First-principles data

Task: estimate the r²SCAN+rVV10 result for the reaction [C8H17O3P]H* + Hf(NMe2)4 → [C8H17O3P]Hf(NMe2)3* + HNMe2 (Hf(NMe2)4 = tetrakis(dimethylamido)hafnium) at a full inhibitor layer of octylphosphonic acid (bound by OctPO3H2 + OH* → PC8H18O3* + H2O; 4.1 per nm²), less one molecule per cell, on a-SiO2 (4.1 OH/nm²) (1.45 nm² surface unit cell) (remark: an unconfirmed saddle; one patch of a glass that a learned potential made; the reference layer relaxed to a lower form; the slab has a lower form).
Answer: interatomic distance between the reacting hydrogen and nitrogen atoms at the transition state 2.32 angstrom, interatomic distance between the reacting hafnium and oxygen atoms at the transition state 4.19 angstrom, interatomic distance between the reacting oxygen and hydrogen atoms at the transition state 0.97 angstrom and interatomic distance between the reacting hafnium and nitrogen atoms at the transition state 2.07 angstrom

Q: What does r²SCAN+rVV10 give for the reaction [C4H10O3Si]H* + Hf(NMe2)4 → [C4H10O3Si]Hf(NMe2)3* + HNMe2 (Hf(NMe2)4 = tetrakis(dimethylamido)hafnium) at a full inhibitor layer of butyltrihydroxysilane (bound by Si(nBu)(OH)3 + OH* → SiC4H11O3* + H2O; 4.2 per nm²) on amorphous HfO2 with 6.7 OH per nm² (1.19 nm² cell) (remark: one patch of a glass that a learned potential made; the reference layer relaxed to a lower form)?
A: The interatomic distance between the reacting hydrogen and nitrogen atoms at the transition state is 1.06 angstrom, the interatomic distance between the reacting hafnium and oxygen atoms at the transition state is 3.29 angstrom, the interatomic distance between the reacting oxygen and hydrogen atoms at the transition state is 1.64 angstrom and the interatomic distance between the reacting hafnium and nitrogen atoms at the transition state is 2.23 angstrom.

Q: What does r²SCAN+rVV10 give for the reaction N-H* + Hf(NMe2)4 → N-Hf(NMe2)3* + HNMe2 (Hf(NMe2)4 = tetrakis(dimethylamido)hafnium) at a full inhibitor layer of pinacolborane (bound by HBpin + H* → BC6H12O2* + H2; 1.7 per nm²), less one molecule per cell, on a-Si3N4 slab terminated by NH2 (4.3 nm⁻²) and NH (4.3 nm⁻²) (1.16 nm² surface unit cell) (remark: one patch of a glass that a learned potential made; the slab has a lower form)?
A: The d(H–N)_TS, shortest of 4 reacting pairs is 1.02 angstrom, the longest reacting H–N bond distance in the transition-state structure, of 4 is 3.67 angstrom, the shorter active Hf-N distance in the transition state is 2.40 angstrom and the reacting Hf-N distance at the transition state (longer of two) is 2.45 angstrom.